| Compound | Space group | Functional | Remark | Formation energy from the elements [eV per atom] |
|---|---|---|---|---|
| ordered PbCd0.5Zn0.5Se2 | P3m1, No. 156 | PET-MAD-S 1.6 (machine-learned potential) | - | -0.60 |
| Fe2Mn4PbSn | P-4m2, No. 115 | OFR2 | not the ground state; doubtful: it includes the strain energy of another functional's geometry | 0.30 |